formula  symmetry  case  theory  remark  result
(110)-oriented AgBi₃O₄Br₂ surface  Amm2  slab thickness = 3.9 Å  DFT-HSE06  -  calculated smallest direct gap 3.363 eV
La₃FeAl₃Si₂  P31m  neutral lanthanum vacancy, simulation box of 27 atoms  optB86b-vdW  -  density of states within about 0.4 eV of the Fermi level 0.680 states/eV per atom; spin polarisation near the Fermi level -23.88 %; net spin moment of the cell 2.829 μB; largest spin moment on one atom 1.824 μB
TiRu3O8  P2/m  -  DFT-HSE06  -  density of states within about 0.4 eV of the Fermi level 0.231 states/eV per atom
Ge3Si  Pmc21  As substituting for Ge (site 3 of 3), 1 in 24  optB88-vdW  doubtful: it includes the strain energy of another functional's geometry  substitution energy 0.4 eV
(112̄0)-oriented Cd₂ZnS₂Te surface  P3m1  slab thickness = 8.3 Å  r2SCAN+D3(BJ)  -  surface energy 0.3 J/m2
(101̄0)-oriented Zr₆SiSb₂ surface  P6̄2m  slab thickness = 19.5 Å  vdW-DF2  -  density of states within about 0.2 eV of the Fermi level 0.654 states/eV per atom
(100)-oriented RuCuAl₄ surface  P4/nbm  slab thickness = 11.9 Å  rev-vdW-DF2  -  work function 4.4 eV
V₆RhCo  Pm3̄  neutral rhodium vacancy, simulation box of 32 atoms  optB86b-vdW  -  density of states within about 0.4 eV of the Fermi level 1.174 states/eV per atom
(100)-oriented Mn₂Ga₃ surface  P4/m  slab thickness = 9.0 Å  DFT-HSE06  -  density of states within about 0.2 eV of the Fermi level 0.329 states/eV per atom; spin polarisation near the Fermi level -20.92 %; largest spin moment on one atom 4.237 μB
Ba2ThCu2Se5  C2/m  (010) surface, 8.4 Å film  DFT-HSE06  -  electron affinity 2.8 eV
CrCo7  Fm-3m  -  DFT-r2SCAN  -  lattice constant a 7.078 Å
(101)-oriented FeBi₂ surface  I4/mcm  slab thickness = 10.9 Å  DFT-HSE06  -  density of states within about 0.2 eV of the Fermi level 0.310 states/eV per atom; spin polarisation near the Fermi level 20.14 %